Computed values

Formula, Symmetry, Theory, Formation energy [eV per atom]
La2CuAlS5, Cmc21, DFT (r2SCAN), -1.8
Ta2MoZn, "P4/mmm, No. 123", DFT (r2SCAN), -0.1
SrMg3Pd, "Pm-3m, No. 221", DFT (r2SCAN), -0.3
CsK2PuF6, "R3, No. 146", r2SCAN+U, -3.4